Within TM, IrMg6Zn (#139) is found to have a density of states within about 0.4 eV of the Fermi level of 0.323 states/eV per atom.

Within r²SCAN+SOC, B4Ta2Ti (#71) is found to have a density of states within about 0.4 eV of the Fermi level of 0.181 states/eV per atom.